DFT results

r²SCAN run on InCa₂KCl₆ (R3) finished: lowest optical phonon at the zone centre (negative if imaginary) = 41.05 cm⁻¹, mean electronic relative permittivity = 2.898, long-wavelength refractive index (mean over directions) = 1.702, birefringence (extraordinary less ordinary index) = -0.020
GGA-PBEsol run on Mo₃Nb₂N₅ (P-6m2) finished: lowest optical phonon at the zone centre (negative if imaginary) = 95.15 cm⁻¹, resistivity from phonons at 300 K (in the basal plane) = 42.93 μΩ cm, resistivity from phonons at 300 K (along c) = 60.50 μΩ cm, electron-phonon coupling constant λ = 0.918, electrons' mean free path at 300 K = 2.907 nm
GGA-PBEsol run on NiPt₃Fe₂ (C2/m) finished: lowest optical phonon at the zone centre (negative if imaginary) = 90.53 cm⁻¹
GGA-PBEsol run on PtTiZr₂ (P4/mmm), with the lattice vectors of Zr₂TiNi finished: lowest optical phonon at the zone centre (negative if imaginary) = 119.0 cm⁻¹
r²SCAN run on MgSe (R3m) (remark: doubtful: two programs disagree under PBEsol) finished: lowest optical phonon at the zone centre (negative if imaginary) = 53.04 cm⁻¹
r²SCAN run on Ga₄InP₄Sb (R3m) finished: lowest optical phonon at the zone centre (negative if imaginary) = 39.59 cm⁻¹, mean lattice thermal conductivity at 300 K = 20.58 W/(m K), lattice thermal conductivity across the c axis at 300 K = 24.04 W/(m K), mean lattice thermal conductivity at 300 K with a single isotope of each element = 21.11 W/(m K)
PET-OMAD-S (machine-learned potential) run on Cs2AgAs (Cmcm) finished: lowest optical phonon at the zone centre (negative if imaginary) = 41.53 cm⁻¹
GGA-PBEsol run on YGaN2 (R3m), on the lattice of ScGaN2 finished: lowest optical phonon at the zone centre (negative if imaginary) = -64.21 cm⁻¹
HSE run on Mg2ScPb (P4/mmm) finished: lowest optical phonon at the zone centre (negative if imaginary) = 123.7 cm⁻¹
GGA-PBEsol run on AuRb₄I₃ (Cmmm), at 2 GPa finished: lowest optical phonon at the zone centre (negative if imaginary) = 11.34 cm⁻¹, mean electronic relative permittivity = 3.338, long-wavelength refractive index (mean over directions) = 1.827
r²SCAN run on PtSn (P63/mmc), on the lattice of TiSn finished: lowest optical phonon at the zone centre (negative if imaginary) = 32.47 cm⁻¹
PET-OMat-S+D3(BJ) (machine-learned potential) run on Sc2SbAsO6 (R3m), +1.6% biaxial strain in the (10-10) plane finished: lowest optical phonon at the zone centre (negative if imaginary) = 60.86 cm⁻¹
PET-OMat-S (machine-learned potential) run on BiScS (P4/nmm) finished: lowest optical phonon at the zone centre (negative if imaginary) = -86.09 cm⁻¹
WC run on Cu₂YMg (Fm-3m) finished: lowest optical phonon at the zone centre (negative if imaginary) = 90.04 cm⁻¹
MACE-MPA-0 (machine-learned potential) run on Sc₃Te₂Se (P-3m1), under uniaxial strain of -3% in the [0001] direction finished: lowest optical phonon at the zone centre (negative if imaginary) = 83.88 cm⁻¹
rigid-ion Morse (force field) run on Ba₃SiO₅ (P-43m) finished: lowest optical phonon at the zone centre (negative if imaginary) = 34.83 cm⁻¹
GGA-PBEsol run on Ge₃SeTe₂ (P3m1), -1.2% biaxial strain parallel to (0001) finished: lowest optical phonon at the zone centre (negative if imaginary) = 63.46 cm⁻¹
GGA-PBEsol run on Zn3Cd2In2S8 (F222), -1.2% biaxial strain in the (001) plane finished: lowest optical phonon at the zone centre (negative if imaginary) = 40.55 cm⁻¹
GGA-PBEsol run on SnGe₈C (R3m) finished: lowest optical phonon at the zone centre (negative if imaginary) = 38.73 cm⁻¹
HSE run on NiCu₂W (P4/mmm) finished: lowest optical phonon at the zone centre (negative if imaginary) = 73.77 cm⁻¹
HSE run on Li₂MgSiSe₄ (I-42m) finished: lowest optical phonon at the zone centre (negative if imaginary) = 75.88 cm⁻¹
r²SCAN run on ZnO (P3m1), -2.4% biaxial strain in the (0001) plane finished: lowest optical phonon at the zone centre (negative if imaginary) = 52.67 cm⁻¹
HSE run on GdCsO₂ (P6₃/mmc) finished: lowest optical phonon at the zone centre (negative if imaginary) = 33.32 cm⁻¹
GGA-PBEsol run on scheelite-type BaWO4 (I41/a) finished: lowest optical phonon at the zone centre (negative if imaginary) = 58.68 cm⁻¹
r2SCAN+rVV10 run on PtSnTiSe₆ (P312) finished: lowest optical phonon at the zone centre (negative if imaginary) = -86.80 cm⁻¹
HSE run on Rh₄VTa₃ (I4/mmm) finished: lowest optical phonon at the zone centre (negative if imaginary) = 70.41 cm⁻¹
HSE run on TiCuIn (P63/mmc) finished: lowest optical phonon at the zone centre (negative if imaginary) = 74.95 cm⁻¹
r²SCAN run on ScZrY₂P₂ (Immm), -1.6% biaxial strain parallel to (001) finished: lowest optical phonon at the zone centre (negative if imaginary) = 126.8 cm⁻¹
PET-OMAD-S (machine-learned potential) run on Zn₃Pt₃Zr₂Hf (Amm2) finished: lowest optical phonon at the zone centre (negative if imaginary) = 90.09 cm⁻¹
HSE run on Al₂Co₃V (P4/mmm), under uniaxial strain of +1.2% in the [001] direction (remark: doubtful: the run may have ended in a false, metastable or unconverged electronic or spin state) finished: lowest optical phonon at the zone centre (negative if imaginary) = -333.6 cm⁻¹
HSE run on IrPd₇ (Fm-3m) finished: lowest optical phonon at the zone centre (negative if imaginary) = 97.90 cm⁻¹
PET-OMAD-S (machine-learned potential) run on ordered Sn₀.₅Ge₁.₅C (P3m1), +1.6% biaxial strain parallel to (0001) finished: lowest optical phonon at the zone centre (negative if imaginary) = 76.78 cm⁻¹